DFT results

## tetragonal Ru₂Ta₂La (I4/mmm, No. 139)
r2SCAN meta-GGA results
second-order elastic constant C11: 214 GPa
second-order elastic constant C12: 140 GPa
second-order elastic constant C13: 111 GPa
second-order elastic constant C33: 165 GPa
second-order elastic constant C44: 23.0 GPa
second-order elastic constant C66: 61.4 GPa

## orthorhombic NiGd₃ (Pnma, No. 62)
r2SCAN meta-GGA results
second-order elastic constant C44: 17.3 GPa
second-order elastic constant C55: 22.0 GPa
second-order elastic constant C66: 20.5 GPa

## orthorhombic V₅Si (Cmmm, No. 65)
r2SCAN meta-GGA results
second-order elastic constant C44: 95.0 GPa
second-order elastic constant C55: 99.0 GPa
second-order elastic constant C66: 55.4 GPa

## trigonal Ga₂VTi₃ (P3̄m1, No. 164)
r2SCAN meta-GGA results
second-order elastic constant C11: 245 GPa
second-order elastic constant C12: 96.9 GPa
second-order elastic constant C13: 49.2 GPa
second-order elastic constant C33: 251 GPa
second-order elastic constant C44: 70.9 GPa
second-order elastic constant C14: 13.3 GPa

## monoclinic Hf₅N₂ (C2/c, No. 15)
r2SCAN meta-GGA results
second-order elastic constant C11: 296 GPa
second-order elastic constant C12: 140 GPa
second-order elastic constant C13: 76.9 GPa
second-order elastic constant C22: 252 GPa
second-order elastic constant C23: 147 GPa
second-order elastic constant C33: 294 GPa

## orthorhombic InTi₂Hf₃ (Cmmm, No. 65)
r2SCAN meta-GGA results
second-order elastic constant C11: 136 GPa
second-order elastic constant C12: 68.2 GPa
second-order elastic constant C13: 108 GPa
second-order elastic constant C22: 145 GPa
second-order elastic constant C23: 90.1 GPa
second-order elastic constant C33: 131 GPa

## monoclinic PtBa₈O₂ (C2/m, No. 12)
r2SCAN+rVV10 results
second-order elastic constant C44: 7.5 GPa
second-order elastic constant C55: 6.3 GPa
second-order elastic constant C66: 8.5 GPa
second-order elastic constant C15: -0.6 GPa
second-order elastic constant C25: -0.3 GPa
second-order elastic constant C35: 2.0 GPa

## cubic ZnIrRhSi (F4̄3m, No. 216)
r2SCAN meta-GGA results
second-order elastic constant C11: 310 GPa
second-order elastic constant C12: 222 GPa
second-order elastic constant C44: 78.4 GPa